| crystal | system | method | remark | QCC C_Q for Zn-67 [MHz] | quadrupole asymmetry parameter η |
|---|---|---|---|---|---|
| a-InGaZnO4 (low density, 5.53 g/cc) | Zn atom (bonded to 4 O; 1.85 Å from the defect) at an O vacancy (charge 0; the missing O was bonded to 1 In, 1 Ga and 1 Zn; nearest metals Ga at 1.6 Å, In at 1.8 Å, Zn at 1.9 Å, Zn at 3.1 Å and Zn at 3.1 Å) | r2SCAN meta-GGA | such values missed their lab check; a learned potential made the glass; includes a lasting rearrangement of the glass | -11.6 | 0.49 |